{"compound": "Li₂Co₃TaO₈", "space_group": "R-3m", "system": "+2% [0001] uniaxial strain, lateral dimensions fixed", "method": "GGA-PBEsol", "average electron effective mass [m_e]": 1.49}